First-principles data

| Formula | Space group | Case | Functional | Remark | Spin polarisation near the Fermi level [%] |
|---|---|---|---|---|---|
| Al3V3N8 | P-6, No. 174 | carbon atom occupying a nitrogen lattice site (C_N) (next to 3 V), doped with 12.5% carbon | PBEsol | - | -0.65 |
| MnPd4Zn | P2_1/m, No. 11 | (010) facet, d_slab = 6.2 Å | PBE | not the ground state; doubtful | -5.10 |